Simulation summary

At the PET-OMat-S (machine-learned potential) level, Ti2WRh (P4/mmm) shows a Hill-averaged shear modulus GH of 71.90 GPa, a Young's modulus (Voigt–Reuss–Hill average) of 191.6 GPa, a second-order elastic constant C11 of 270.9 GPa, a second-order elastic constant C12 of 169.6 GPa, a second-order elastic constant C13 of 130.8 GPa and a second-order elastic constant C33 of 309.0 GPa. According to hybrid DFT (HSE06), Hf2ZrS6 (Cm) (-1% uniaxial strain along [100]) has a theoretical minimum direct band gap of 1.970 eV, a strain energy per atom of 0.570 meV per atom and a uniaxial stress (tension positive) of -0.800 GPa. According to DFT (PBEsol), SrSc₂HfO₆ (R3̄, #148) has a bulk modulus B of 104 GPa. According to LAK, D022 NbAl3 (I4/mmm) (remark: doubtful: it includes the strain energy of another functional's geometry) has an E_f of -0.50 eV per atom. At the DFT (r2SCAN) level, BaSr₂In (I4/mmm, #139) shows a lowest zone-centre optic mode frequency (negative when imaginary) of 45.62 cm-1. According to EAM (force field), Zr4NiPd (P4/mmm) has a Hill-averaged shear modulus GH of 33.90 GPa, a Young's modulus (Voigt–Reuss–Hill average) of 92.87 GPa, a second-order elastic constant C11 of 144.0 GPa, a second-order elastic constant C12 of 91.43 GPa, a second-order elastic constant C13 of 116.6 GPa and a second-order elastic constant C33 of 143.5 GPa. According to DFT (r2SCAN), AlB (R3̄m, #166) has a volumetric mass density of 2.975 g/cc, a mean nearest-neighbor separation of 2.049 Å, a length of lattice vector a of 2.991 Å, a c of 16.34 Å and a mean bond length between the Al site and its 6 nearest neighbours of 2.390 Å. At the MACE-MPA-0 (machine-learned potential) level, Sc₂ZnO₄ (R3m, #160) shows a lowest zone-centre optic mode frequency (negative when imaginary) of 89.86 cm-1. At the DFT (LDA) level, CsRbCaCl₄ (I4mm, #107) shows a V/N of 31.2 Å^3/atom. According to optB86b-vdW, Cs₄AuHCl₂ (P2/m, #10) (remark: doubtful) has a directional harmonic mean hole mass ⟨1/mh*⟩⁻¹ of 4.202 m0. At the hybrid DFT (HSE06) level, ZrNbWPd (Immm, #71) shows a lowest zone-centre optic mode frequency (negative when imaginary) of 54.50 cm-1. According to DFT (PBEsol), La₄Y₂O₉ (P3̄m1, #164) has a second-order elastic constant C13 of 90.95 GPa, a second-order elastic constant C33 of 146.4 GPa, a second-order elastic constant C44 of 69.57 GPa, an isotropic Poisson ratio (VRH) of 0.361, a vL (polycrystal) of 5.351 km s⁻¹ and a polycrystalline transverse sound velocity of 2.498 km s⁻¹. At the HSE12s level, Rh₂PtCu₂Al₃ (Cmm2, #35) shows a theoretical band gap Eg of 0.00 eV. In the lab, unstrained Ta (Im-3m) shows a band gap of 0 eV (a metal, no gap). According to HISS+SOC, tantalum (Im3̄m, #229) (+2% uniaxial strain along [001], other dimensions held) has a theoretical band gap Eg of 0.00 eV. According to hybrid DFT (HSE06), NiAu₄Cd (P4/mmm, #123) has a V/N of 16.7 Å^3/atom. At the DFT (PBEsol) level, ZnCuAl (Ama2, #40) shows a bulk modulus B of 113 GPa. According to DFT (PBEsol), PdIn₂ (I4/mcm, #140) (+0.8% biaxial strain in the (100) plane) has a theoretical band gap Eg of 0.00 eV. According to r2SCAN+D3(BJ)-ATM, rubidium hexafluorotantalate (Fm3̄m, #225) (-1% uniaxial strain along [001]) has a strain energy per atom of 0.345 meV per atom and a uniaxial stress (tension positive) of -0.441 GPa. According to PET-OMat-S (machine-learned potential), Zr2InN (P63/mmc) has a lowest zone-centre optic mode frequency (negative when imaginary) of 58.58 cm-1. According to hybrid DFT (HSE06), Ag₂Au₂SnSb (P4mm, #99) has a V/N of 20.6 Å^3/atom. According to DFT (LDA), defect chalcopyrite zinc aluminum telluride has a theoretical band gap Eg of 1.45 eV. At the DFT (r2SCAN) level, LiFeSeS (I2₁2₁2₁, #24) (remark: not the ground state; doubtful) shows an E_f of -0.52 eV per atom. At the DFT (r2SCAN) level, NaLuPoTe (R3m) (1 + 1 superlattice) shows a volumetric mass density of 6.972 g/cc, a mean nearest-neighbor separation of 3.112 Å, a length of lattice vector a of 4.399 Å, a c of 22.79 Å, an average nearest-neighbor distance around Po (CN = 6) of 3.206 Å and an average nearest-neighbor distance around Te (CN = 6) of 3.142 Å. At the MACE-MPA-0 (machine-learned potential) level, Sc6As2PSb3 (C2/m) shows a Hill-averaged shear modulus GH of 44.00 GPa, a Young's modulus (Voigt–Reuss–Hill average) of 110.2 GPa, an isotropic Poisson ratio (VRH) of 0.253, a vL (polycrystal) of 5.161 km s⁻¹, a polycrystalline transverse sound velocity of 2.969 km s⁻¹ and a Debye temperature (elastic) of 347.1 K. At the DFT (PBEsol) level, HgMg₃Te₂Se₂ (Cmm2, #35) (remark: doubtful) shows an ε∞ (isotropic average) of 6.869 and a long-wavelength refractive index n∞ averaged over polarisation directions of 2.621. At the DFT (PBEsol) level, Mg₂Cd₅Te₇ (Imm2, #44) shows an electron band mass of 0.09 m0. According to DFT (r2SCAN), TaNbCo₆ (Fm3̄m, #225) (+3% biaxial strain in the (110) plane) has a volumetric mass density of 10.70 g/cc, a mean nearest-neighbor separation of 2.504 Å, a distance from niobium to the closest atom in its first coordination shell of 2.504 Å, a maximum distance from Nb to its first-shell neighbors of 2.623 Å and an ε⊥ (normal to the (110) plane) of -1.673 %. According to DFT (r2SCAN), LaCu4Ag2 (I4/mmm) has an E_f of -0.06 eV per atom. Measurements on V3Pt (Pm-3n) find a = 4.814 Å (A15). According to DFT (r2SCAN), A15 V₃Pt (Pm3̄n, #223) has a volumetric mass density of 10.56 g/cc, a mean nearest-neighbor separation of 2.462 Å, a length of lattice vector a of 4.783 Å and a mean bond length between the Pt site and its 12 nearest neighbours of 2.674 Å. According to OFR2, CaHf₂Pt₃ (P4/mmm, #123) (remark: doubtful: it includes the strain energy of another functional's geometry) has an E_f of -1.03 eV per atom. At the DFT (r2SCAN) level, Zn₂Cd₂SeTe₃ (Amm2, #38) shows a theoretical band gap Eg of 0.92 eV. At the PET-MAD-S 1.6 (machine-learned potential) level, Li₂CdSn (F4̄3m, #216) shows a bulk modulus B of 42 GPa.